Simulation summary

| Compound | Case | Theory | Transition-state Ru–C bond length for the bond being broken [Å] | ν$_{imag}$ of the transition state (magnitude, slab frozen) [1/cm] | Total net Bader charge of the adsorbed species in the TS geometry [e] | ZPVE correction to the forward barrier height [eV] |
|---|---|---|---|---|---|---|
| reaction Ru(C2H5)Cp(CO)2* → Ru(C2H5)(CO)2* + (Cp)* on Ru(0001) precovered with 7.5 NH per nm² | supercell area of 1.59 nm² | rev-vdW-DF2 | 3.25 | 48 | -1.35 | -0.15 |